Computed values

monoclinic RhPtBi₄ in P2₁/c by r²SCAN+rVV10 => theoretical band gap 0.00 eV
triclinic C₁₄H₁₈Cl₂N₆O₆Pd in P1̄ by HSE => theoretical band gap 3.33 eV
cubic Sr₆Si₂NCl in Fm3̄m by HSE => theoretical band gap 0.47 eV
orthorhombic Rb₂UCl₅ in Pnma by r²SCAN+U => theoretical band gap 2.43 eV